Computed values

Pt<sub>8</sub>Al(100) (I4/mmm), 4.1 Å film by HSEsol → theoretical energy band gap 0.00 eV
YMn2Si (R3m) by HSE06 hybrid DFT → theoretical energy band gap 0.00 eV
Li<sub>4</sub>La<sub>3</sub>SbO<sub>8</sub> (I4mm) by DFT (PBEsol) → formation energy per atom -2.47 eV atom⁻¹
Sn3Ge3Si2 (Pm), As substituting for Sn (next to 2 Ge, 1 Si and 1 Sn), 1 in 12 by DFT (PBEsol) → DOS within ~0.4 eV of E<sub>F</sub> 0.171 states/eV per atom
Sc4PdIn3 (P4/mmm), W substituting for Sc (12-fold site), 6.25% W by DFT (PBEsol) → DOS within ~0.4 eV of E<sub>F</sub> 0.820 states/eV per atom
CaLa<sub>2</sub>Pd<sub>3</sub> (P4/mmm), Y<sub>La</sub>, 1 in 8 by DFT-LDA → DOS within ~0.4 eV of E<sub>F</sub> 0.645 states/eV per atom
α′-Ag3In (Pm-3m), Nb substituting for Ag, 1 in 24 by DFT (PBEsol) (remark: doubtful) → substitutional energy 0.97 eV
In<sub>2</sub>Ga<sub>3</sub>Al<sub>3</sub>N<sub>8</sub> (R3m) by r2SCAN meta-GGA → theoretical largest energy gap near the Fermi level 2.035 eV, theoretical E<sub>gap</sub> (HOMO-LUMO) 2.035 eV
Au<sub>2</sub>ZnSiSe<sub>4</sub> (Pmn2<sub>1</sub>) by r2SCAN meta-GGA (remark: doubtful) → hole conductivity effective mass (directional harmonic mean) 0.658 mₑ
orthorhombic Sb2Se3 (Pnma) by rev-vdW-DF2 → formation energy per atom -0.27 eV atom⁻¹ [experiment: formation enthalpy -127.7 kJ/mol, or -0.2647 eV/atom (298 K)]
trigonal selenium (P3<sub>1</sub>21) by r2SCAN+D3(BJ) → unit-cell edge length a 4.343 Å, length of lattice vector c 5.007 Å [experiment: a = 4.35, c = 4.96 Å (A8)]
cubic calcium hexafluorozirconate(110) (Fm-3m), 12.0 Å film by HSE06 hybrid DFT → theoretical minimum vertical band gap 7.970 eV
YScAgCu(110) (F-43m), 7.2 Å film by r2SCAN meta-GGA → surface formation energy 1.20 J/m²
Pd<sub>2</sub>Cu<sub>3</sub>Ga<sub>8</sub>(010) (Cmmm), 18.4 Å film by HSE06 hybrid DFT (remark: doubtful) → WF 4.38 eV
HfSnO<sub>4</sub> (Pmmm), Bi<sub>Hf</sub> (site 2 of 2), 1 in 4 by r2SCAN meta-GGA (remark: doubtful) → substitutional energy 9.03 eV
WMoSSe<sub>3</sub>, In<sub>W</sub> in a sheet, 1 in 6 by r2SCAN meta-GGA (remark: doubtful) → total spin magnetic moment of the cell 3 μ_B
Nb<sub>2</sub>Mo<sub>3</sub>Si<sub>10</sub>(001) (Fmmm), 11.4 Å film by optB88-vdW (remark: doubtful: it includes the strain energy of another functional's geometry) → surface formation energy 2.13 J/m²
Sn<sub>2</sub>GeSi<sub>2</sub> (P1), As<sub>Si</sub> (site 2 of 4), 1 in 12 by SevenNet-l3i5+D3(BJ) (machine-learned potential) → substitutional energy 0.25 eV
Pb<sub>4</sub>SnTe<sub>5</sub>(001) (I4/mmm), 16.0 Å film by r2SCAN meta-GGA → surface formation energy 0.22 J/m²
Mg<sub>2</sub>Pd<sub>3</sub>Sb(10-10) (P-3m1), 11.7 Å film by DFT (PBEsol) → WF 4.34 eV
Pd<sub>3</sub>CuZn (Cmcm) by DFT (PBEsol) → DOS within ~0.4 eV of E<sub>F</sub> 0.583 states/eV per atom
Nb<sub>4</sub>Te<sub>3</sub>SeS<sub>4</sub> (Pm) by HSE06+D3(BJ) → DOS within ~0.4 eV of E<sub>F</sub> 0.586 states/eV per atom
BaAu<sub>2</sub>P<sub>4</sub>(100) (Fddd), 4.9 Å film by rev-vdW-DF2 → theoretical energy band gap 0.37 eV
Ca<sub>3</sub>Ni<sub>4</sub>Si<sub>4</sub>N<sub>3</sub> (I4/mmm) by DFT-LDA (remark: doubtful: it includes the strain energy of another functional's geometry) → formation energy per atom -1.01 eV atom⁻¹